{"compound": "short-circuited TaN(111)/Hf0.5Zr0.5O2(001)/TaN(111) capacitor with a polar Pca2_1 film and Ta-terminated electrodes", "system": "8 cation planes thick, ordered alloy, rock-salt TaN strained to fit the film, abrupt single-domain model, polarization counted from cubic fluorite, with 1/2 O removed and 1/2 N added for each outermost cation at its top interface", "method": "RPBE on r2SCAN+rVV10 geometries", "remark": "not checked against measurements; an electrode reconstructed; a band edge is near the Fermi level in r2SCAN+rVV10, so carriers may spill into the film; electrons in the film probably pin an interface's barrier", "change in mean electron barrier of both interfaces on polarization reversal (Pup − P_down) [eV]": -0.95}
{"compound": "(0001)-oriented wurtzite Al0.67Sc0.33N between shorted (110)-oriented molybdenum electrodes", "system": "8 cation planes thick, ordered alloy with zigzag chains of the rarer cation, bcc Mo strained to fit the film, abrupt single-domain model, with Sc in place of all the outermost cations at its top interface", "method": "RPBE on r2SCAN+rVV10 geometries", "remark": "not checked against measurements; carriers spilled into the film in r2SCAN+rVV10, so barriers and fields reflect a pinned band edge, not the interface", "change in mean electron barrier of both interfaces on polarization reversal (Pup − P_down) [eV]": 0.94}
{"compound": "short-circuited TiN(111)/Hf0.5Zr0.5O2(001)/TiN(111) capacitor with a polar Pca2_1 film and Ti-terminated electrodes", "system": "8 cation planes thick, ordered alloy, rock-salt TiN strained to fit the film, abrupt single-domain model, polarization counted from cubic fluorite, with Ru in place of the metal of the electrode's first plane at its top interface", "method": "PBEsol on r2SCAN+rVV10 geometries", "remark": "not checked against measurements", "change in mean electron barrier of both interfaces on polarization reversal (Pup − P_down) [eV]": 0.95, "energy of the up-polarized state relative to the down-polarized state [J m⁻²]": -1.19}
{"compound": "Pca2_1 Hf0.5Zr0.5O2(111) ferroelectric capacitor with Rh(111) electrodes under short-circuit boundary conditions", "system": "6 cation planes thick, ordered alloy, fcc Rh strained to fit the film, abrupt single-domain model, polarization counted from cubic fluorite, with 1/2 O removed and 1/2 N added for each outermost cation at its top interface", "method": "TASK on r2SCAN+rVV10 geometries", "remark": "not checked against measurements", "change in mean electron barrier of both interfaces on polarization reversal (Pup − P_down) [eV]": -0.18}
{"compound": "a shorted capacitor of polar (Pca21) Hf0.5Zr0.5O2 (001) between Mo(110) electrodes", "system": "8 cation planes thick, ordered alloy, bcc Mo strained to fit the film, abrupt single-domain model, polarization counted from cubic fluorite, with Ru in place of the metal of the electrode's first plane at its top interface", "method": "RPBE on r2SCAN+rVV10 geometries", "remark": "not checked against measurements; an electrode reconstructed", "change in mean electron barrier of both interfaces on polarization reversal (Pup − P_down) [eV]": 0.45, "energy of the up-polarized state relative to the down-polarized state [J m⁻²]": -0.57}
{"compound": "shorted wurtzite-Al0.67Sc0.33N (0001) capacitor with Mo(110) as the lower and Al(111) as the upper electrode", "system": "8 cation planes thick, ordered alloy with zigzag chains of the rarer cation, bcc Mo and fcc Al strained to fit the film, abrupt single-domain model", "method": "PBEsol on r2SCAN+rVV10 geometries", "remark": "not checked against measurements; an electrode reconstructed", "change in mean electron barrier of both interfaces on polarization reversal (Pup − P_down) [eV]": -0.18, "energy of the up-polarized state relative to the down-polarized state [J m⁻²]": 0.12}
{"compound": "Pca2_1 Hf0.5Zr0.5O2(111) ferroelectric capacitor with Pt(111) electrodes under short-circuit boundary conditions", "system": "6 cation planes thick, ordered alloy, fcc Pt strained to fit the film, abrupt single-domain model, polarization counted from cubic fluorite, with W in place of all the outermost cations and 1 O added for each outermost cation at its top interface", "method": "LDA on r2SCAN+rVV10 geometries", "remark": "not checked against measurements; an electrode reconstructed; sensitive to spin", "change in mean electron barrier of both interfaces on polarization reversal (Pup − P_down) [eV]": -0.18}
{"compound": "ferroelectric orthorhombic (Pca2_1) Hf0.5Zr0.5O2(001) sandwiched between short-circuited Si-terminated CoSi2(001) electrodes", "system": "8 cation planes thick, ordered alloy, fluorite-type CoSi2 strained to fit the film, abrupt single-domain model, polarization counted from cubic fluorite, with 1/2 O added and 1/2 H added for each outermost cation at its top interface", "method": "PBEsol on r2SCAN+rVV10 geometries", "remark": "not checked against measurements; the electrode is strained by up to 5.1%; an electrode reconstructed; electrons in the film probably pin an interface's barrier", "change in mean electron barrier of both interfaces on polarization reversal (Pup − P_down) [eV]": -0.95}
{"compound": "a shorted capacitor of wurtzite AlN (0001) between Pt(111) electrodes", "system": "8 cation planes thick, fcc Pt strained to fit the film, abrupt single-domain model, with 2/3 N added for each outermost cation at its top interface", "method": "TASK on r2SCAN+rVV10 geometries", "remark": "not checked against measurements; an electrode reconstructed", "change in mean electron barrier of both interfaces on polarization reversal (Pup − P_down) [eV]": -0.26}